Within r2SCAN, YMn2Pd9 (P4/mmm, No. 123) is found to have an E_form of -0.5 eV per atom. Within vdW-DF3-opt2, HfGeTe4 (Cmc2_1, No. 36) is found to have an E_form of -0.5 eV per atom. Heusler Ru2FeSi was studied in r2SCAN, where its E_form equals -0.5 eV per atom. Within r2SCAN, Ca2Pt2Ga (C2/c, No. 15) is found to have an E_form of -1.1 eV per atom. Within r2SCAN, zircon-type ScVO4 (I41/amd) is found to have an E_form of -3.1 eV per atom. HgCd4S5 (I-4m2) was studied in r2SCAN, where its E_form equals -0.7 eV per atom. Within r2SCAN, Al2GeSe (I-42d, No. 122) is found to have an E_form of -0.4 eV per atom. Within optB88-vdW, ordered SnTe0.25S0.75 (Pm, No. 6) is found to have an E_form of -0.5 eV per atom. Within HSE06+D3, indium oxyhydroxide (Pmn2_1, No. 31) is found to have an E_form of -1.5 eV per atom. Er3TlS (Pnma, No. 62) was studied in r2SCAN, where its E_form equals -1.1 eV per atom. Within r2SCAN+rVV10, Ba2SbBr (R-3m, No. 166) is found to have an E_form of -1.8 eV per atom. Within r2SCAN+rVV10, BaSF (C2/m, No. 12) is found to have an E_form of -3.0 eV per atom. ZnNiO2 (R-3m, No. 166) was studied in r2SCAN+U, where its E_form equals -1.4 eV per atom. strontium nitride hydride (R-3m, No. 166) was studied in r2SCANh, where its E_form equals -0.8 eV per atom. SnV3O9 (Cc, No. 9) was studied in r2SCAN+U, where its E_form equals -2.2 eV per atom. MoPt2-type WPt2 was studied in r2SCAN, where its E_form equals -0.3 eV per atom. Sn2Te3 (R-3m, No. 166) was studied in HSE06, where its E_form equals -0.2 eV per atom. Within r2SCANh, Ba8Ti3Nb4O24 (P3m1) is found to have an E_form of -3.3 eV per atom. InGa2AlO6 (Pna21) was studied in r2SCAN, where its E_form equals -2.3 eV per atom. Within r2SCAN, ordered Hg0.25Zn0.75Te (I-42m, No. 121) is found to have an E_form of -0.5 eV per atom. Within r2SCAN, Na2AuZn (C2/m) is found to have an E_form of -0.2 eV per atom. SrAu2SiSe4 (I222) was studied in r2SCAN+rVV10, where its E_form equals -0.8 eV per atom. RbBiS2 (R-3m) was studied in r2SCAN+rVV10, where its E_form equals -0.9 eV per atom. Within r2SCAN, Ba2Zn3Si (Fmmm) is found to have an E_form of -0.3 eV per atom.